Computed values

bare Co(0001) surface relative to amorphous SiO2 with 4.1 OH nm⁻², initial uptake of bis(cyclopentadienyl)cobalt after the inhibitor bis(dimethylamino)dimethylsilane (100 Pa; a full layer wherever it stays), precursor at 10 Pa by transition-state theory on rev-vdW-DF2//r2SCAN+rVV10 (no better than guessing on published processes) (remark: this method missed its lab check on sticking probabilities; first steps on ideal surfaces, not a film's selectivity; one patch of a glass that a learned potential made; the slab has a lower form; this approach missed its lab check on selectivity; uptake on Co(0001) may be too high; uptake on SiO2 may be too high) => log10 of the uptake rate on Co(0001) over that on SiO2 (150 °C) 29.4, log10 of the uptake rate on Co(0001) over that on SiO2 (250 °C) 24.7